Computed values

When scission of HCl* to Cl* + H* on MnP-structured RhSi(011) with Si termination (axes b < a < c) is calculated with r2SCAN+rVV10//rev-vdW-DF2 (remark: the same calculation in rev-vdW-DF2 missed its lab check), the activation barrier from the adsorbed reactant is 0.11 eV and the energy of the transition state relative to the gas-phase reactant is -0.26 eV.